1. tungsten monocarbide (space group #187), suspended (0001)-oriented film, 0.71 nm in thickness,, 5 atomic layers, both faces W-terminated, with 6.8 F atoms/nm² adsorbed in an ordered layer on the top face, 300 K, current along [11-20]: PBEsol + non-self-consistent spin-orbit coupling on rescaled r2SCAN geometries (remark: not checked against measurements) conductance per unit width in the ballistic limit 5.01 G₀/nm, ballistic electrical conductance divided by cross-section area 0.550 ×10¹⁵ S/m², Sharvin conductance per unit area relative to the bulk value 1.84, ratio of electrical conductivity to that of the bulk for a common constant relaxation time 1.50, ballistic conductance relative to the clean film along the same crystal direction 0.821
2. zinc blende ZnS, silver interstitial defect (Ag_i): HSE06 (remark: a lower state may be missing; less sure for a partly filled d or f shell; a charge may not be stable; the host's gap may be too narrow; this method missed its lab check) (+/−) thermodynamic transition level above the valence band edge 3.27 eV, (+/−) thermodynamic transition level below the conduction band edge 0.11 eV
3. amorphous Ga-Zn-O with Ga:Zn = 5:1, Ga atom (neighbours O at 1.90, 1.92, 1.94 and 2.05 Å; H at 1.60 Å; nearest metal Ga at 2.80 Å; 1.6 Å from the defect) at two interstitial H from a split H2 (charge 0; as one H on metal and a hydroxyl; the metals nearest to either H are Ga at 1.6 Å, Ga at 2.4 Å, Ga at 2.5 Å, Zn at 2.8 Å and Ga at 3.0 Å): HSE06 on r2SCAN geometries (remark: such values missed their lab check; a learned potential made the glass) ⁷¹Ga quadrupolar coupling constant C_Q 20.5 MHz, EFG tensor asymmetry 0.62
4. missing O atom near the interface of amorphous La2O3 with amorphous SiO2, 1.8 Å into the amorphous La2O3 from interface 1, at a site bonded to 4 La: HSE06 (remark: one site in one model; the glass itself may hold the carrier; the defect moves or rebonds away from this site; not converged with the cell's size; a lower structure may be missing; this method missed its lab check; includes rebonding) offset ΔQ of the potential energy minima in the configuration coordinate diagram, +2/0 22.3 amu^½ Å